Computed values

orthorhombic RhAuCu14 (space group Amm2, #38), neutral V_Cu defect (site 7 of 7), 48-atom cell; HSE06 hybrid DFT; density of states within about 0.4 eV of the Fermi energy: 0.268 states/eV per atom
BaYMn4P4 (space group P4/mmm), neutral Ba-on-Y antisite, 40-atom cell; HSE06 hybrid DFT; density of states within about 0.4 eV of the Fermi energy: 0.394 states/eV per atom; degree of spin polarisation around EF: -7.60 %; total spin moment ms of the cell: 56.75 μB; highest spin moment of any atom: 3.502 μB